Calculated properties

According to PBEsol, NaGe3 in Pm-3m has a V/N of 19 Å³/atom. At the PBE level, TaSi3C4 in P3m1 shows a V/N of 12 Å³/atom.